Calculated properties

According to r2SCAN+rVV10, a surface O atom (bonded to Si; accepting an H bond from N, accepting an H bond from O; 0.1 Å below the adsorbate-free surface's top heavy atom) beside reacted HNEt2 (turned into C4H12N (with H from the slab, with no bond to the surface)) on am-SiO2 with a surface OH concentration of 4.1 per nm² (adsorbed at a surface density of 0.69 × 10¹⁴ per cm²) (remark: one small patch, and a learned potential made the glass; the surface is metastable, as it has a lower form; other products may be lower) has a bond distance R(O–Si) of 1.58 Å, a H···acceptor distance of the hydrogen bond accepted from O of 1.39 Å and a H···acceptor distance of the hydrogen bond accepted from N of 1.54 Å.